Calculated properties

Calculations on gamma-germanium telluride (No. 62) (under biaxial strain of -1% in the (001) plane) with r2SCAN+rVV10 yield a unit cell dimension a of 11.89 Å, a b lattice parameter of 4.143 Å, a lattice constant c of 4.291 Å, a density of 6.292 g/cm³, an average distance from each atom to its closest neighbor of 2.837 Å and a shortest bond length from Te to its first coordination sphere of 2.837 Å. As measured, unstrained GeTe (R3m) has a density of 6.14 g/cm³.
Calculations on monoclinic HfTi₂VO₈ (No. 3) (+1% uniaxial deformation along [010]) with LDA yield a unit cell dimension a of 5.313 Å, a b lattice parameter of 5.401 Å, a lattice constant c of 5.500 Å, a density of 5.443 g/cm³, an average distance from each atom to its closest neighbor of 1.908 Å and a shortest bond length from V to its first coordination sphere of 1.883 Å.